First-principles data

Q: What does PBEsol give for hexagonal CaSb (10-10) in P6_3/mmc, No. 194 (4.1 Å slab) (remark: doubtful: the cells may differ in a second way, such as a distortion that only some of them made, so their differences needn't come from the stated change)?
A: The specific surface energy is 0.59 J m-2.